Computed values

compound; symmetry; functional; E_rel (reference: Pm ordering, 46% unlike pairs) [meV per atom]
ZnAl2SnN4; Cm; r2SCAN+D3(BJ); -25.11